Computed values

Compound & System & Theory & Remark & Piezoelectric charge coefficient (d33) [pm/V] & Piezoelectric charge coefficient (d31) [pm/V] & Piezoelectric charge coefficient (d15) [pm/V] & Piezoelectric strain coefficient d33,f of a laterally clamped film, along c [pm/V] \\
\hline
wurtzite Al0.67Sc0.33N with Ca on 4.17% of the cation sites and Hf on 4.17% of the cation sites & stress-free, one quasi-random Al28Sc16Hf2Ca2N48 cell, single domain & r2SCAN+rVV10 & this method missed its lab check & 28.2 & -10.4 & -2.7 & 13.60 \\
wurtzite GaN alloyed with Sr and Zr at 8.33% and 8.33% of the cation sites, respectively & stress-free, Ga40Sr4Zr4N48 SQS supercell, one configuration, monodomain & r²SCAN & the same calculation in r2SCAN+rVV10 missed its lab check & 4.4 & -2.1 & -4.1 & 2.94 \\